DFT results

crystal  space group  system  method  remark  E_coh [eV atom⁻¹]  observed
NiCr2O4  Fd-3m  -  r2SCAN+rVV10  -  5.48  -
LuPd3  Pm-3m  -  r²SCAN  -  5.08  -
CuAl2-type FeGe2  -  single point on the r2SCAN geometry  RPA  -  3.96  -
Fe3Al2Si4  Cmcm, #63  -  r²SCAN  -  4.68  -
Pb2VO2(SeO3)2Cl  P21  -  r²SCAN  -  4.28  -
CdCl2  R-3m, #166  -  r2SCAN+rVV10  -  2.75  cohesive energy = 178.2 kcal/mol (CdCl2 type)
rhombohedral B4C  -  -  r²SCAN  -  6.52  cohesive energy = 3020 kJ/mol, or 6.26 eV per atom
LuSi  Cmcm, #63  -  r2SCAN+rVV10  -  5.58  -
alpha-TiPd  -  -  r2SCAN+rVV10  -  5.23  -
TlHgCl3  Pnma, #62  -  r²SCAN  -  2.27  -
YNiC2  Amm2, #38  -  r²SCAN  -  6.43  -
rutile MnF2  P4_2/mnm, #136  -  r²SCAN  -  4.55  cohesive energy = 4.44 eV per atom (heats of formation)
SrO2  I4/mmm, #139  single point on the r2SCAN geometry  AFQMC  -  4.50  -
Tl2BiP2S7  C2/c, #15  -  r²SCAN  -  3.30  -
rock salt EuS  -  structure from r2SCAN with the rVV10 vdW correction  RPA  -  4.77  cohesive energy = 204.8 kcal/mol, or 4.44 eV per atom (298 K)
YFe3  R-3m, #166  single point on the r2SCAN geometry  RPA  -  4.32  -
rhombohedral TiF3  R-3c  -  r²SCAN  -  5.46  cohesive energy = 5.36 eV per atom (heats of formation)
Cs2ZnGe3Te8  P2_12_12_1, #19  -  r2SCAN+rVV10  -  3.02  -
Hg3AsS4Cl  P6_3mc, #186  -  r²SCAN  -  2.24  -
La2O2(SO4)  C2/c  -  r²SCAN  -  6.05  -
Ca10Ge16B6O51  Pba2, #32  -  r2SCAN+rVV10  -  5.74  -
KCu4AsS4  P21  -  r²SCAN  -  3.58  -
cubic Laves phase LaAl2  Fd-3m  -  r²SCAN  -  4.25  -
ZrAu2  I4/mmm  -  r²SCAN  -  4.79  -
blue vitriol (CuSO4·5H2O)  -  -  r²SCAN  -  3.75  -
gray As  -  -  r²SCAN  it relaxed far from the starting structure  2.87  cohesive energy = 285.3 kJ/mol (0 K)
CsCl-type CsI  Pm-3m  -  r²SCAN  -  2.75  cohesive energy = 2.67 eV per atom (bcc)
RbCu2VS4  Ama2  -  r²SCAN  -  4.10  -
C15 CaAl2  Fd-3m  -  r²SCAN  -  3.46  -
Tl2O  R-3m, #166  structure from r2SCAN with the rVV10 vdW correction  RPA  -  2.96  cohesive energy = 2.69 eV per atom (heats of formation)
L21 Pd2TiIn  -  -  r²SCAN  -  4.44  -
YbAs  Fm-3m, #225  -  r²SCAN  -  3.87  -